Calculated properties

r²SCAN+rVV10 predicts that a (001)-oriented MgHgZn$_{2}$Se$_{4}$ surface [I$\bar{4}$2m, No. 121] has a surface energy of 0.6 J/m².
r²SCAN+rVV10 predicts that Sn4Se4Br [P-3m1] has a formation energy of -0.5 eV per atom.
r2SCAN gives Tm$_{2}$SiO$_{5}$ [P2$_{1}$/c, No. 14] (remark: 4f moments left out) a net magnetic moment of 0.0 μB per atom.
r2SCAN gives CdIn$_{3}$AsTe$_{4}$ [P1, No. 1] a density of 5.58 g/cm³, an energy above competing phases of 8 meV/atom and a cohesive energy of 2.72 eV/atom.